Calculated properties

formula  case  theory  remark  ΔE_ads for the molecularly adsorbed state (negative = stable) [eV]
Si0.5Ge0.5(100)-(2×1), with one H on each dimer atom  BCl3 adsorbed, 1.22 nm² cell  r²SCAN+rVV10  not checked against measurements; one random arrangement of the alloy  -0.29
amorphous Al2O3 with 7.2 OH per nm²  Mo(CO)6 adsorbed on a full inhibitor layer of 1,2,4-triazole (bound by triazole + OH* → C2H2N3* + H2O; 2.7 per nm²), 1.11 nm² cell  ωB97M-V//r²SCAN+rVV10  not checked against measurements; one patch of a glass that a learned potential made; the slab has a lower form  -0.87